| compound | symmetry | case | functional | calculated band gap E<sub>g</sub> [eV] |
|---|---|---|---|---|
| Mg<sub>2</sub>SnSiN<sub>4</sub> | I-4, no. 82 | biaxial ε<sub>∥</sub> = +3%, (100) plane | GGA-PBEsol | 1.89 |